Computed values

We ran r²SCAN on an O atom (bonded to 1 In and 4 Zn; 2.69 Å from the defect) at an O vacancy (charge +2; the missing O was bonded to 1 In, 1 Ga and 1 Zn; nearest metals Ga at 2.2 Å, In at 2.3 Å, Zn at 2.3 Å, Zn at 2.7 Å and Zn at 3.2 Å) in amorphous InGaZnO4 (cooled at 3 K/ps) (remark: such values missed their lab check; a learned potential made the glass; the sign means little, as η is near 1) and found that its C_Q (e²qQ/h) of ¹⁷O is -2.85 MHz and its quadrupolar asymmetry is 0.93.
We ran RPBE//r2SCAN+rVV10 on the etch step (*O)SnF3 + HF(g) + H2O(g) → *OH + H2O(g) + SnF4(g) (HF breaking the last Sn-O back bond, with H2O as the proton's relay; once the site has reacted with 2 HF; Sn in place of the reacting Si atom; the site also has a dative bond to *OH) on α-cristobalite SiO2(101) with 4.9 single silanols per nm² (1.63 nm² cell) (remark: r2SCAN+rVV10 missed its lab check on barriers; a barrierless path may exist; a higher saddle may lie on the way; other bonds change too; the saddle covers only a later part of the step; the saddle covers only part of the step) and found that its activation energy of the reverse reaction starting from the adsorbed products is 0.55 eV.
We ran r2SCAN+rVV10//rev-vdW-DF2 on Mo(NH₂)I₃* → Mo(NH)I₃* + H* on the Mo/N-terminated β-Mo₂N(001) surface (remark: this method puts whole depositions too far uphill; the program warned about an electronic state; close to its periodic image, so may depend on the cell's size) and found that its reaction energy for separately adsorbed reactants and products is 0.33 eV.
When the reaction CH3S* → CH3* + S* at a full inhibitor layer of methanethiol (bound by MeSH → CH3S* + ½ H2; 6.2 per nm²) on clean (100) surface of TiN (1.78 nm² periodic slab model) is calculated with transition-state theory on rev-vdW-DF2//r2SCAN+rVV10 (remark: r2SCAN+rVV10 missed its lab check on layers' densities and losses), the Arrhenius activation energy for the forward reaction (250 °C) is 1.74 eV, the log10 of the first-order rate constant of the forward reaction in s⁻¹ at 250 °C is -4.3 and the log10 of the one-way (forward) rate per site in s⁻¹ at 250 °C, with no reverse reaction is -4.3.